Simulation summary

formula & case & theory & remark & result \\
\hline
reaction Cu(P(CH3)3)(acac)* → Cu(P(CH3)3)* + acac* on Al-terminated θ-CuAl2(001) precovered with 21.9 Cu per nm² & 1.83 nm² cell, acac: acetylacetonate & RPBE//rev-vdW-DF2 & the surface itself rearranges; a bond is so stretched that an adsorbate may be little more than its pieces; the layer rearranges into a lower form than its reference; an adsorbed state may be short-lived; it may split as it lands; the saddle has no imaginary mode on a rigid slab; counts from the reactant's rearranged layer; the layer is metastable & forward activation barrier from the adsorbed reactant 0.42 eV \\
HNMe2 adsorbed on Ge(110), with one H on each top Ge atom & molecular adsorption, coverage 0.74 nm⁻² & ωB97M-V//r2SCAN+rVV10 & not checked against measurements & binding energy to the surface (negative if bound) -0.36 eV \\